Task: estimate the r²SCAN result for Ti substituting for V (10-fold site) in VNi [Pnma] (1 in 16).
Answer: lattice parameter a 9.582 Å, length of lattice vector b 3.949 Å, lattice constant c 5.002 Å, mean distance between the dopant and its 10 nearest neighbours 2.545 Å and relative change in volume per atom 0.655 %

Task: estimate the LAK result for the (001) surface of BaSn2O3 [Imma] (5.1 Å film).
Answer: ionisation energy 4.40 eV

Task: estimate the optB86b-vdW result for a P<sub>N</sub> center in Cr<sub>3</sub>CN [#63] (1 in every 6 substituted).
Answer: electronic density of states near the Fermi level (within about 0.4 eV) 0.891 states/eV per atom

Q: What does HSE give for a Cu<sub>Pd</sub> center (site 2 of 3) in BiPd<sub>4</sub>La<sub>2</sub>Sb<sub>3</sub> [#115] (1 in every 16 substituted) (remark: doubtful: it includes the strain energy of another functional's geometry)?
A: The ΔE<sub>sub</sub> is 0.97 eV.

Task: estimate the r²SCAN result for a neutral Mn-on-Ti antisite in TiMn2Al [Fm-3m] (32-atom cell) (remark: doubtful).
Answer: average outward relaxation of the first-neighbor shell around the defect -0.044 Å and largest atomic shift in the host crystal 0.044 Å

Q: What does HSE give for a v<sub>Zn</sub><sup>0</sup> center in ordered Mg<sub>0.4</sub>Cd<sub>0.4</sub>Zn<sub>0.2</sub>Te [#119] (50-atom supercell, elemental reference states) (remark: doubtful: it includes the strain energy of another functional's geometry)?
A: The energy of formation is 3.64 eV.

Q: What does SevenNet-0 (machine-learned potential) give for a Cu<sub>Sn</sub><sup>0</sup> center in SnCuPd [#139] (30-atom supercell, elemental reference states)?
A: The energy of formation is 1.10 eV.

Q: What does B3LYP give for a Mn<sub>Te</sub><sup>0</sup> center in MnTe<sub>2</sub>S<sub>6</sub> [#12] (27-atom simulation cell)?
A: The net spin magnetization integrated over the cell is 12 Bohr magnetons and the largest on-site spin moment is 3.426 Bohr magnetons.

Task: estimate the HSE result for a Sc<sub>Zr</sub> center (12-fold site) in Zr<sub>5</sub>Te<sub>4</sub> [#87] (1 in every 15 substituted) (remark: doubtful: it includes the strain energy of another functional's geometry).
Answer: ΔE<sub>sub</sub> 0.30 eV

Task: estimate the GGA-PBEsol result for In<sub>2</sub>AuNi [#164].
Answer: bulk modulus B 102 GPa

Q: What does SevenNet-0 (machine-learned potential) give for Ni<sub>4</sub>TiZrHfP<sub>4</sub> [#6]?
A: The bulk modulus B is 163 GPa.

Task: estimate the PET-OMat-S (machine-learned potential) result for Co<sub>4</sub>HfGe<sub>6</sub> [#121] (remark: without LO-TO splitting).
Answer: highest phonon wavenumber at q = 0 (without LO–TO splitting) 324 cm^-1